First-principles data

HfZrO4 (Cmmm), As on O's site, on the 4g site with 1 Hf + 2 Zr neighbours at a mean 2.10 Å; r2SCAN; Bader charge of the As atom (defect charge +7) 2.70 e